one HF molecule on free-standing monolayer h-BN with a triangular 16-atom hole (ten B and six N) whose 12 rim atoms are replaced by O, at the top of the barrier to passing through, sides of the relaxed defect inequivalent, one called upper
functional: r²SCAN+rVV10
widening of the opening (mean in-plane move of the nearest atoms away from the guest): 0.00 Å
largest displacement of an atom of the sheet: 0.03 Å
deformation energy of the sheet: 0.02 eV
net spin moment: 0.00 μB

one neon atom on defect-free free-standing hexagonal bilayer SiO2, at its minimum within the opening
functional: r²SCAN+rVV10
widening of the opening (mean in-plane move of the nearest O atoms away from the guest): 0.01 Å
widening of the opening (mean in-plane move of the nearest Si atoms away from the guest): 0.00 Å

He/1H-MoS2 (one He atom, pristine free-standing monolayer), TS geometry for crossing the membrane
functional: r²SCAN+rVV10
widening of the opening (mean in-plane move of the nearest atoms away from the guest): 0.12 Å

single N2 molecule on suspended graphene with a two-atom vacancy surrounded by 4 O dopants substituting the rim carbons, TS geometry for crossing the membrane
functional: r²SCAN+rVV10
widening of the opening (mean in-plane move of the nearest atoms away from the guest): 0.20 Å